DFT results

α-cristobalite SiO2(101) with 4.9 single silanols per nm², reaction O-H* + Si2Cl6 + H2O → O-Si(SiCl3)Cl2* + HCl + H2O (first ligand exchange; SiCl3 = trichlorosilyl), 1.63 nm² cell | HSE06-D3(BJ)//r²SCAN+rVV10 with a ωB97M-V cluster correction (remark: not checked against measurements) | coadsorption energy of the two molecules before reaction (negative when bound): -1.43 eV | energy of reaction ΔEr (reactants and products both separated): -0.71 eV | energy of reaction with all products still adsorbed, relative to the isolated reactants: -1.58 eV | product desorption energy, both gaseous products: 0.87 eV
β-Si3N4(0001) with 6.0 × 10¹⁴ Cl/cm² and 6.0 × 10¹⁴ NH/cm², etch step (*N)2(*NH)SiCl + HCl(g) + H2O(g) → (*N)(*NH)SiCl2 + *NH + H2O(g) (HCl breaking the Si-N back bond (to *N), with H2O as the proton's relay), A_cell = 1.50 nm² | RPBE//r²SCAN+rVV10 (remark: not checked against measurements) | coadsorption energy E_coads of both reactant molecules (negative = bound): -0.12 eV | energy of reaction for the most favourable site examined, with reactants and products at infinite separation: 1.39 eV